DFT results

C26H17F2NO4 (P-1), P = 6 GPa; HSE06+D3(BJ) (remark: doubtful: the cell isn't fully relaxed); lowest optical phonon at the zone centre (negative if imaginary): 48.08 cm⁻¹